Q: What does HSE06 give for Cd3Zn2Se4Te [Cm]?
A: The atomic volume is 27.7 Å³/atom.